| Crystal | Symmetry | Theory | Remark | Magnetic moment [μ_B/atom] |
|---|---|---|---|---|
| Cd2GeSiAs4 | I-4, no. 82 | r²SCAN+rVV10 | - | 0.00 |
| BeZn2O3 | Cmc21, no. 36 | r2SCAN | - | 0.00 |
| Al4MgTe7 | P1, no. 1 | HSEsol | - | 0.00 |
| ZnCo8Fe4Mn3 | Pm-3m, no. 221 | r2SCAN | - | 2.08 |
| Fe4Ti3SiTe2 | P3m1, no. 156 | r²SCAN+rVV10 | - | 0.00 |
| marcasite-type RuP2 | Pnnm, no. 58 | r2SCAN | - | 0.00 |
| SrSnV2WO11 | Pc | r2SCAN | - | 0.00 |
| PbBi4Mg2Ti3O15 | R3c | HSE06 | - | 0.00 |
| Sc2V11Ni3 | P4/mmm | r2SCAN | - | 0.00 |
| CdI | R3m, no. 160 | r²SCAN+rVV10 | - | 0.00 |
| Zn2PrN2 | P-3m1, no. 164 | PBEsol | 4f moments left out | 0.00 |
| Al4AgSb3Te2 | I-4m2, no. 119 | r²SCAN+rVV10 | - | 0.00 |